{"formula": "tetragonal CaMgSbH", "sg": "P4/nmm, no. 129", "case": "fixed CaMgBiH cell", "xc": "HSE06", "theoretical band gap [eV]": 0.90}
{"formula": "tetragonal mercury(II) selenide (HgSe)", "sg": "P4₂/mnm, no. 136", "xc": "PBEsol+D3", "theoretical band gap [eV]": 0.00, "measured": "HgSe (F-43m): band gap = 0.0 eV (zero-gap material)"}
{"formula": "tetragonal Ti₂VBi", "sg": "P4/mmm, no. 123", "xc": "r²SCAN+SOC", "theoretical band gap [eV]": 0.00}
{"formula": "Au3NbSe2Te2", "sg": "Cmm2", "xc": "PBEsol", "theoretical band gap [eV]": 0.67}
{"formula": "MnAg2AuS4", "sg": "I-42m", "xc": "r²SCAN+SOC", "theoretical band gap [eV]": 0.00}
{"formula": "Pb8S3SeTe4", "sg": "R-3m", "xc": "PBEsol", "theoretical band gap [eV]": 0.40}
{"formula": "trigonal InAl₂N₃", "sg": "P3m1, no. 156", "case": "+2.25% (101̄0) biaxial strain", "xc": "HISS", "theoretical band gap [eV]": 2.58}
{"formula": "Cd3HgS3Te", "sg": "Pc", "xc": "HISS", "theoretical band gap [eV]": 1.94}
{"formula": "cubic gallium monoarsenide", "xc": "HSE06", "theoretical band gap [eV]": 1.35, "measured": "band gap = 1.4 eV (300 K)"}
{"formula": "CuPt-ordered In₀.₅Ga₀.₅P", "case": "+3% (101̄0) biaxial strain", "xc": "r²SCANh", "theoretical band gap [eV]": 1.17, "measured": "unstrained In0.5Ga0.5P (CuPt-ordered, R3m): band gap = 1.85 eV (298 K, ordered alloy, smallest gap observed)"}
{"formula": "solid hydrogen peroxide (HO)", "case": "(110) in-plane biaxial strain of +2.4%, no out-of-plane cell relaxation", "xc": "HSE06+D3", "theoretical band gap [eV]": 7.28}
{"formula": "orthorhombic Sc₂GaN₃", "sg": "Pmmm, no. 47", "xc": "PBEsol", "theoretical band gap [eV]": 0.49}
{"formula": "triclinic AgAlP₂Se₅S", "sg": "P1, no. 1", "xc": "evGW0@r²SCAN", "theoretical band gap [eV]": 2.55}
{"formula": "stannite Cu2CdSnS4", "sg": "I-42m", "case": "at 6 GPa", "xc": "HSE06", "theoretical band gap [eV]": 1.32, "measured": "Cu2CdSnS4 (tetragonal, I-42m) at ambient pressure: band gap = 1.38 eV"}
{"formula": "cubic ordered Na₀.₇₅Li₀.₂₅H", "sg": "Pm3̄m, no. 221", "xc": "LDA", "theoretical band gap [eV]": 3.41}
{"formula": "MgZn2AsClI2", "sg": "Pm", "xc": "HSE06", "theoretical band gap [eV]": 2.57}
{"formula": "tetragonal Mg₆Zn₂N", "sg": "P4/mmm, no. 123", "xc": "vdW-DF", "theoretical band gap [eV]": 0.00}
{"formula": "orthorhombic ZnBiI", "sg": "Cmcm, no. 63", "case": "-1.6% strain applied along the [001] axis", "xc": "HSE06+D3(BJ)", "theoretical band gap [eV]": 0.68}
{"formula": "monoclinic Ca₄TeSF₄", "sg": "C2/m, no. 12", "xc": "HISS", "theoretical band gap [eV]": 3.44}
{"formula": "monoclinic RbKLiAs", "sg": "P2₁/m, no. 11", "xc": "HSE06", "theoretical band gap [eV]": 1.27}
{"formula": "awaruite (Ni₃Fe)", "xc": "r²SCAN+rVV10", "theoretical band gap [eV]": 0.00}
{"formula": "NiSiP2", "sg": "P-4m2", "xc": "HISS", "theoretical band gap [eV]": 0.00}
{"formula": "tetragonal Ag₂InBS₄", "sg": "I4̄, no. 82", "case": "(001) in-plane biaxial strain of +3%, no out-of-plane cell relaxation", "xc": "WC", "theoretical band gap [eV]": 0.79}
{"formula": "tetragonal CsCaP", "sg": "P4/nmm, no. 129", "case": "under an applied pressure of 8 GPa", "xc": "r²SCAN+D3(BJ)-ATM+SOC", "theoretical band gap [eV]": 1.60}